Computed values

compound & system & theory & remark & result \\
\hline
hydroxylated (-111) surface of monoclinic HfO$_2$ with terminal and bridging OH coverages of 2.3 and 2.3 nm⁻², respectively & reaction O-H* + MoO2Cl2 → O-MoO2Cl* + HCl at a full inhibitor layer of (dimethylamino)trimethylsilane (bound by SiMe3(NMe2) + H* → SiC3H9* + C2H7N; 3.1 per nm²), less one molecule per cell,, 1.31 nm² periodic slab model & r2SCAN+rVV10 & not checked against measurements; the reference layer relaxed to a lower form & ΔE$_r$ for forming the adsorbed products from the non-interacting reactants -1.19 eV; reaction energy including product desorption, relative to the separated reactants -0.93 eV \\
bare TiN(100) & reaction [C4H9S]* + MoO2(acac)2 → acac* + [C4H9S]MoO2(acac) (MoO2(acac)2 = bis(acetylacetonato)dioxomolybdenum) at a full inhibitor layer of butanethiol (bound by BuSH → C4H9S* + ½ H2; 5.6 per nm²), 1.78 nm² cell & optB88-vdW//r2SCAN+rVV10 & not checked against measurements; from a constrained structure, not a true saddle; its electronic state is in doubt; the reference layer relaxed to a lower form & TS energy relative to separated reactants 6.04 eV; E$_a$ from the adsorbed state 6.87 eV \\